DFT results

alpha-N4Si3, Ta interstitial | DD-RSH-CAM (remark: further charges may be stable) | E_ZPL (electron capture, initial charge +2) 3.86 eV | lattice reorganization energy λ (e⁻ capture, initial q = +2) 0.57 eV | avg. phonon energy (e⁻ capture at q = +2) 86 meV | S (Huang–Rhys, lower bound) for e⁻ capture at q = +2 6.6 | classical energy barrier to non-radiative electron capture by the defect in charge state +2 4.73 eV | free-to-bound emission peak (radiative electron capture, initial q = +2) 3.28 eV
Ca2GeN4Si (I-4, No. 82), vanadium dopant on a Ge site | r²SCAN with HSE06 band edges | zero-phonon transition energy for hole capture by the q = 0 defect 2.84 eV | dFC (hole capture, initial charge state 0) 1.02 eV | mean phonon energy Eph for capture of a hole by the 0 charge state 68 meV | classical activation energy for non-radiative capture of a hole by the defect with charge 0 0.80 eV | Eem (radiative h⁺ capture, initial charge 0) 1.81 eV | full width at half maximum of the emission band at 300 K for hole capture at charge 0 0.67 eV
brannerite-type O6V2Zn (C2/m, No. 12), F dopant on an O site, site 4i at 0.35 0 0.89 | r²SCAN with HSE06 band edges | zero-phonon transition energy for hole capture by the q = 0 defect 2.37 eV | dFC (hole capture, initial charge state 0) 0.45 eV | mean phonon energy Eph for capture of a hole by the 0 charge state 95 meV | Huang–Rhys factor S (lower bound, hole capture, q = 0) 4.7 | classical activation energy for non-radiative capture of a hole by the defect with charge 0 2.07 eV | Eem (radiative h⁺ capture, initial charge 0) 1.92 eV
Li8Nb7O24Ta (R3, No. 146), O vacancy, site 9b at 0.02 0.67 0.22 | DFT-HSE06 (remark: further charges may be stable) | zero-phonon transition energy for hole capture by the q = +1 defect 3.99 eV | dFC (hole capture, initial charge state +1) 1.10 eV | mean phonon energy Eph for capture of a hole by the +1 charge state 73 meV | Huang–Rhys factor S (lower bound, hole capture, q = +1) 15.0 | classical activation energy for non-radiative capture of a hole by the defect with charge +1 1.91 eV | Eem (radiative h⁺ capture, initial charge +1) 2.89 eV